Simulation summary

H2O adsorbed on a full inhibitor layer of bis(dimethylamino)dimethylsilane (bound by SiMe2(NMe2)2 + H* → SiC4H12N* + C2H7N; 2.1 per nm²) on non-crystalline SiO2 with 4.1 surface OH groups per square nanometer (at a gas pressure of 10 Pa, in a 1.45 nm² simulation cell) was studied in transition-state theory on r2SCAN+rVV10 (remark: this method missed its lab check on layers' densities and losses; one patch of a glass that a learned potential made; the slab has a lower form), where its log10(equilibrium coverage) of the molecularly adsorbed species at 250 °C, as a fraction of sites and with reactions neglected equals -6.0.

Within transition-state theory on r2SCAN+rVV10, RuO4 adsorbed on Ru(0001)-(2×2)-O (0.25 ML, hcp sites) (at a gas pressure of 10 Pa, in a 1.01 nm² simulation cell) (remark: not checked against measurements; a lower, reacted state exists) is found to have a log10(equilibrium coverage) of the molecularly adsorbed species at 250 °C, as a fraction of sites and with reactions neglected of 0.0.